Calculated properties

Task: estimate the r2SCAN result for the (001) surface of Hf2ZnN (space group Cmcm).
Answer: work function 3.5 eV

Task: estimate the r2SCAN result for the (001) surface of ScW2Mo (space group P4/nmm).
Answer: work function 2.9 eV

Task: estimate the r²SCAN+rVV10 result for the (102) NdCuBi2 surface (space group P4/nmm).
Answer: work function 3.9 eV

Q: What does r2SCAN give for the (010) La3As2S surface (space group Immm)?
A: The work function is 2.7 eV.

Task: estimate the r2SCAN result for the (010) YPd4AgHg surface (space group Cmmm).
Answer: work function 4.6 eV

Task: estimate the r2SCAN result for the (110) Fe5Ni3 surface (space group P4/mmm).
Answer: work function 4.9 eV

Task: estimate the r2SCAN result for the (30-31) CuBe3 surface (space group P6_3/mmc).
Answer: work function 5.0 eV

Q: What does r2SCAN give for the (110) PtSi2 surface (space group Fm-3m)?
A: The work function is 4.8 eV.

Task: estimate the r2SCAN result for the (210) TaWB2 surface (space group P2_1/m).
Answer: work function 4.5 eV

Task: estimate the r2SCAN result for the (11-23) Ti2Mo2Tc2Al surface (space group R-3m).
Answer: work function 4.2 eV

Q: What does r2SCAN give for the (061) surface of LaCrSi2 (space group Cmcm)?
A: The work function is 3.7 eV.

Q: What does r2SCAN give for the (118) Hf2Sb surface (space group I4/mmm)?
A: The work function is 3.9 eV.

Q: What does rev-vdW-DF2 give for the (001) TiTa4Mo3Te surface (space group P4/nmm)?
A: The work function is 4.0 eV.

Q: What does r2SCAN give for the (10-1) Sc3C2 surface (space group C2/m)?
A: The work function is 3.1 eV.

Task: estimate the r2SCAN result for the (001) surface of Hf4AsN4Te (space group P2/m).
Answer: work function 4.6 eV

Q: What does r2SCAN give for the (001) Zr3Si surface (space group P4_2/n)?
A: The work function is 3.8 eV.

Task: estimate the r2SCAN result for the (170) surface of NbW2B (space group Cmcm).
Answer: work function 4.7 eV

Q: What does r2SCAN give for the (111) Co2HfGe surface (space group Fm-3m)?
A: The work function is 4.8 eV.

Task: estimate the r2SCAN result for the (151) ZrGa2Ge surface (space group Cmcm).
Answer: work function 4.0 eV

Task: estimate the r²SCAN+rVV10 result for the (111) Rh2As surface (space group Fm-3m).
Answer: work function 4.8 eV

Q: What does r2SCAN give for the (100) Ta2WB2 surface (space group P4/mbm)?
A: The work function is 4.3 eV.

Q: What does r2SCAN give for the (0001) Nb2Mo7C6O2N2 surface (space group P-3m1)?
A: The work function is 7.0 eV.

Q: What does r²SCAN+rVV10 give for the (21-30) Th5Bi3 surface (space group P6_3/mcm)?
A: The work function is 3.5 eV.

Q: What does r2SCAN give for the (10-14) HfZr2WC4 surface (space group R-3m)?
A: The work function is 3.8 eV.

Task: estimate the r2SCAN result for the (101) surface of Er2Pt9Ga3 (space group Cmcm).
Answer: work function 4.4 eV

Task: estimate the r2SCAN result for the (20-1) Ti3NiSi3 surface (space group C2/m) (NSP calculation).
Answer: work function 3.7 eV

Task: estimate the r2SCAN result for the (001) NdCoOsSi2 surface (space group I-4m2) (NSP calculation).
Answer: work function 2.1 eV

Q: What does r2SCAN give for the (013) Ni3Rh2 surface (space group Immm)?
A: The work function is 4.8 eV.

Task: estimate the r2SCAN result for the (112) C16 Zr2Ni surface (NSP calculation).
Answer: work function 3.6 eV

Q: What does PBEsol give for the (112) WNiB surface (space group Pnma) (NSP calculation)?
A: The work function is 5.0 eV.

Q: What does r2SCAN give for the (105) TiW4 surface (space group I4/mmm)?
A: The work function is 4.9 eV.

Q: What does r2SCAN give for the (010) Pd4Au2Hg2Sb surface (space group Cmmm)?
A: The work function is 4.6 eV.